Calculated properties

Q: What does r²SCAN+rVV10 give for the etch step *W + *OH + HBr(g) → *W-Br + H2O(g) (HBr turning OH into H2O; once the site has reacted with 1 HBr) on bare monoclinic WO3(001) (1.08 nm² cell)?
A: The W-Br distance of the newly formed bond in the product is 2.58 Å.